Computed values

Q: What does PBEsol+DMFT give for Co3Sn2AgIn2 in R3m, rhombohedral?
A: The maximum long-time d-shell magnetic moment in the paramagnetic phase is 0.397 μ_B, the max. instantaneous d moment is 1.421 μ_B and the mass enhancement m*/m is 1.633.